Calculated properties

r2SCAN+rVV10 predicts that the (010) surface of AgSi2P3 [Cc] has a specific surface energy of 0.9 J/m^2.